ZrTeHI [R3m] was studied in rVV10, where its volume per atom equals 24 Å³ per atom.
Within HSE, Rb2NaCrI6 [P-3m1] is found to have a maximum site-projected spin moment of 3.234 μB.
GeSb4S7 [P-3m1] ((0001) biaxial strain, ε = -0.75%) was studied in rev-vdW-DF2, where its CBM effective mass equals 0.20 m_e.
NpPd5Al2 [I4/mmm] was studied in HSE (remark: not the ground state), where its DOS within ~0.2 eV of E_F equals 0.325 states/eV per atom, its electron spin polarization in an energy window around E_F equals 42.42 % and its maximum site-projected spin moment equals 3.158 μB.